Calculated properties

Task: estimate the r²SCAN+D3(BJ)-ATM result for VAgGa₂ in P4/mmm, #123 (remark: doubtful).
Answer: ⟨vF⟩ 4.194 10⁵ m/s

Task: estimate the LDA result for Zr₃Te in Pm3̄m, #221 (remark: doubtful).
Answer: ⟨vF⟩ 3.668 10⁵ m/s

Q: What does vdW-DF3-opt2 give for AuCu in Pm3̄m, #221 (remark: doubtful)?
A: The ⟨vF⟩ is 10.87 10⁵ m/s.

Task: estimate the r²SCAN+D3(BJ) result for CuSe in Pmmn (on the lattice of CuTe) (remark: doubtful).
Answer: ⟨vF⟩ 4.214 10⁵ m/s

Q: What does WC give for BaAgC₂ in P4/mmm, #123 (remark: doubtful)?
A: The ⟨vF⟩ is 2.477 10⁵ m/s.

Q: What does HSE give for AgSn in P4/nmm (remark: doubtful)?
A: The ⟨vF⟩ is 10.16 10⁵ m/s.

Q: What does HISS+SOC give for AgAl in Cmcm, #63 (remark: doubtful)?
A: The ⟨vF⟩ is 12.84 10⁵ m/s.

Task: estimate the revTPSS result for AgPdAl₂ in Fm3̄m, #225 (remark: doubtful).
Answer: ⟨vF⟩ 12.64 10⁵ m/s